Simulation summary

The (010) surface of Ga2AlP3 [Imm2] (17.5 Å film) was studied in PBE, where its surface energy γ equals 0.73 J/m^2.
Within PBEsol+D3(BJ), ordered Hg0.5Zn0.5F2(100) surface [Cmmm] (14.0 Å thick film) is found to have a surface energy γ of 0.65 J/m^2.
RuPdZnPb(110) surface [P4mm] (4.6 Å thick film) was studied in MACE-MPA-0 (machine-learned potential), where its surface energy γ equals 0.65 J/m^2.
Within PBEsol, LaCu2Sn2(100) surface [P4/nmm] (6.7 Å thick film) is found to have a surface energy γ of 1.12 J/m^2.
Within SevenNet-l3i5 (machine-learned potential), IrCuAl2(110) surface [Cmme] (8.7 Å thick film) is found to have a surface energy γ of 1.26 J/m^2.
Within LDA, BeZnO2(11-20) surface [P3m1] (5.9 Å thick film) (remark: doubtful: it includes the strain energy of another functional's geometry) is found to have a surface energy γ of 0.96 J/m^2.
HfNb2CN2(001) surface [Immm] (4.7 Å thick film) was studied in PET-OMat-S (machine-learned potential), where its surface energy γ equals 2.01 J/m^2.
Within LDA, MoSi2-type Au2Al(001) surface [I4/mmm] (8.7 Å thick film) (remark: doubtful: it includes the strain energy of another functional's geometry) is found to have a surface energy γ of 1.67 J/m^2.